Simulation summary

r²SCAN+D3(BJ) gives triclinic AgGaP2SeS5 (#1) a median energy of the optical transitions of 5.687 eV and an energy of mixing from AgGaP2S6 and AgGaP2Se6 in the C2 structure of 1.028 meV/atom. HSE06 predicts that orthorhombic MgAlGaGeN4 (#46) has a median energy of the optical transitions of 9.181 eV. DSH gives rhombohedral CoRh3As4S4 (#146) a median energy of the optical transitions of 4.049 eV. r2SCAN gives rhombohedral Sr2BiNbO6 (#146) a median energy of the optical transitions of 6.780 eV. r2SCAN gives Mg3BN3 (P4/mmm) a median energy of the optical transitions of 7.822 eV. LAK predicts that monoclinic CsHg2TlTe2Se2 (#5) has a median energy of the optical transitions of 3.750 eV and an energy of mixing from CsHg2TlTe4 and CsHg2TlSe4 in the I222 structure of 9.675 meV/atom. r2SCAN gives monoclinic InAl4As2Sb3 (#8) a median energy of the optical transitions of 4.073 eV. HSE06 gives monoclinic Ga6AlInAs6Sb2 (#6) a median energy of the optical transitions of 4.430 eV. PBEsol predicts that rhombohedral CaMg2V2O8 (#160) has a median energy of the optical transitions of 6.698 eV. DD-r²SCANH gives monoclinic Li8ZnCdN4 (#10) a median energy of the optical transitions of 5.912 eV. GW (G0W0 from HSE06) gives PbTi3O7 (P21/m) a median energy of the optical transitions of 8.402 eV. TASK predicts that monoclinic Ir2BiSbSe2 (#4) has a median energy of the optical transitions of 3.668 eV. GW (G0W0 from r²SCAN) predicts that monoclinic BiSb3O2S4 (#8) has a median energy of the optical transitions of 4.372 eV. DSH gives rhombohedral CdHfO3 (#148) a median energy of the optical transitions of 11.20 eV. HSE06 predicts that monoclinic Ag2CdSnS3Se (#8) has a median energy of the optical transitions of 6.235 eV. RS-DDH predicts that tetragonal Rb5CuO2Te (#123) has a median energy of the optical transitions of 8.132 eV.